First-principles data

monoclinic Dy<sub>2</sub>ScAlTeSe<sub>5</sub> (space group Cm)
functional: r2SCAN+D4
static permittivity: 21.9

orthorhombic Na<sub>2</sub>W<sub>2</sub>O<sub>7</sub> (space group Pnma)
functional: r2SCAN meta-GGA
static permittivity: 118.0
measured: Na2W2O7 (Cmce): static permittivity = 8.1 (ceramic, microwave frequency)

trigonal Ni<sub>3</sub>Pt<sub>3</sub>Rh<sub>4</sub>Ir<sub>2</sub>O<sub>18</sub> (space group P3)
functional: r2SCAN+U, with HSE06's ε∞
static permittivity: 11.1

monoclinic CaLa<sub>2</sub>ZnTi<sub>2</sub>O<sub>9</sub> (space group P2<sub>1</sub>/c)
functional: HSE06 hybrid DFT
static permittivity: 47.6

NiWO4 (space group P-1)
functional: r2SCAN+U, with HSE06's ε∞
static permittivity: 14.6
measured: NiWO4 (wolframite, P2/c): static permittivity = 13.3 (ceramic, at microwave frequency)

CaHg3Ti4O12 (space group R3)
functional: r2SCANh
static permittivity: 174.5

orthorhombic GdTiMoO<sub>6</sub> (space group Pna2<sub>1</sub>)
functional: r2SCAN+U, with HSE06's ε∞
static permittivity: 53.6

triclinic Y<sub>2</sub>Zr<sub>2</sub>O<sub>7</sub> (space group P-1)
functional: r2SCAN meta-GGA
static permittivity: 24.9